Computed values

Q: What does r2SCAN meta-GGA give for a Si vacancy close to the Si(001)/SiO2 interface in model no. 3 (0.5 Å from interface 1 into the Si, bonded to 4 Si atoms) (remark: one site in one model; shallow levels aren't counted; includes a wider rearrangement of the stack)?
A: The thermodynamically stable charge state across the entire band gap of Si is 0.00 e.